- a 5-atom Bi cluster on Ru(0001), with a full layer of H in fcc hollows, lowest form found, unreacted with the surface: RPBE (remark: the same calculation in r2SCAN+rVV10 missed its lab check; a larger cell may hold a lower, longer shape) binding energy per atom against free atoms (positive if bound) 1.94 eV, energy to split into adsorbed clusters of 3 and 2 atoms -1.23 eV